At the r2SCAN+rVV10 level, TiCl4 on clean amorphous Al2O3 (adsorbed as the whole molecule, 0.90 per square nanometre) (remark: not checked against measurements; one small patch, and a learned potential made the glass; at best metastable, as a reacted form is lower in r2SCAN+rVV10) shows an adsorption energy E_ads (negative = exothermic) of -2.50 eV.
According to HSE06-D3//r2SCAN+rVV10, H2S on amorphous HfO2 with 6.7 OH/nm² (adsorbed as the whole molecule, 0.84 per square nanometre) (remark: not checked against measurements; one small patch, and a learned potential made the glass) has an adsorption energy E_ads (negative = exothermic) of -0.70 eV.
At the RPA@PBEsol//r2SCAN+rVV10 level, HF adsorbed on α-cristobalite SiO2(101) with 4.9 Cl per nm² (adsorbed as the whole molecule, 0.61 per square nanometre) (remark: not checked against measurements) shows an adsorption energy E_ads (negative = exothermic) of -0.14 eV.
According to RPA@PBEsol//r2SCAN+rVV10, MoO2Cl2 adsorbed on Si(100)-(2×1) with one OH and one H per dimer, all OH on the same side of the row (adsorbed as the whole molecule, 0.85 per square nanometre) (remark: not checked against measurements; at best metastable, as a reacted form is lower in r2SCAN+rVV10) has an adsorption energy E_ads (negative = exothermic) of -0.76 eV.